Crystal, Space group, System, Method, Remark, Work function Φ [eV]
BaScAu, "P4/nmm, #129", "(100) slab, 9.6-Å-thick slab", hybrid DFT (HSE06), -, 2.41
Ti3MoPt, Cmcm, "(110) surface, 8.5 Å film", DFT (r2SCAN), -, 3.96
SnGeTe3, -, nanosheet, MS1, -, 4.97
NiPS, "P21/c, #14", "(010) slab, 10.9-Å-thick slab", DFT (r2SCAN), -, 5.42
Ti5RhCo4, P4/mmm, "(101) surface, 11.5 Å film", DFT (r2SCAN), doubtful, 3.96
Al5Si, "P-62m, #189", "(10-10) slab, 12.7-Å-thick slab", DFT (r2SCAN), -, 4.26
Sr2Cu6As5, "I4/mmm, #139", "(101) slab, 4.1-Å-thick slab", DFT (PBEsol), -, 3.78
Ir3Zn7, C2/m, "(110) surface, 14.7 Å film", optB88-vdW, -, 4.59
Ba4PoI4, "C2/m, #12", "(110) slab, 9.2-Å-thick slab", DFT (PBEsol), -, 2.48
MgZrZn2, "Fm-3m, #225", "(110) slab, 11.5-Å-thick slab", DFT (PBEsol), -, 4.36
WNi8, "I4/mmm, #139", "(001) slab, 5.3-Å-thick slab", DFT (r2SCAN), -, 4.90
Sc6Cu5Zn, Cmmm, "(010) surface, 20.5 Å film", r²SCAN+D3(BJ), -, 3.62
Pd2AuSn4, R-3m, "(0001) surface, 9.2 Å film", WC, -, 4.12
Mg2Zn3Al2, C2/m, "(100) surface, 9.1 Å film", HSE12, -, 3.88
Mn3Co7, P4/mmm, "(101) surface, 4.8 Å film", DFT (PBEsol), not the ground state; doubtful, 4.51
FeAl6Si2, "P-62m, #189", "(10-10) slab, 5.8-Å-thick slab", DFT (PBEsol), -, 4.24
Ba3Pt7Ga2, C2/m, "(100) surface, 13.8 Å film", hybrid DFT (HSE06), -, 3.29
LiO3, Imm2, "(010) surface, 12.4 Å film", hybrid DFT (HSE06), -, 6.74
PtTa2S2Se4, -, "P_Se defect (3-fold site) in a sheet, P doping level: 25%", DFT (PBEsol), doubtful, 5.44
YAu3Ga2, "C2/m, #12", "(100) slab, 15.2-Å-thick slab", DFT (PBEsol), -, 4.55
Y4Ru3Ni, "I4/mmm, #139", "(100) slab, 4.7-Å-thick slab", DFT (r2SCAN), -, 2.85
NbNiSn, "F-43m, #216", "(110) slab, 8.4-Å-thick slab", optB86b-vdW, -, 4.83
CaAgGa4, C2/m, "(110) surface, 10.2 Å film", hybrid DFT (HSE06), "doubtful: the cells may differ in a second way, such as a distortion that only some of them made, so their differences needn't come from the stated change", 4.02
Sc2InSe, "P63/mmc, #194", "(11-20) slab, 5.4-Å-thick slab", DFT (PBEsol), -, 3.43